Computed values

DFT (r2SCAN) run on Ni2VSn [C2/m, #12], (100) slab, top layer a half-occupied layer of Sn, then Ni finished: outer atoms move out from slab middle (Sn) = -0.16 Å
r2SCAN with HSE06 band edges run on Mg5ZnO6 [C2/m, #12], native O interstitial, under the most favorable growth conditions for the defect (remark: further charges may be stable) finished: formation energy with Fermi level in mid gap = 3.63 eV
DFT (r2SCAN) run on Zr2TaC2 [C2/c, #15], (131) slab, top layer Ta, then Zr4C4 finished: work function = 3.69 eV
r2SCAN+rVV10 with HSE06 band edges run on InSbS3 [Pnma, #62], H at an interstitial site, under the most favorable growth conditions for the defect finished: formation energy with Fermi level at valence band top (charge +1) = -0.39 eV, formation energy with Fermi level at valence band top (charge 0) = 1.60 eV, formation energy with Fermi level at valence band top (charge -1) = 3.28 eV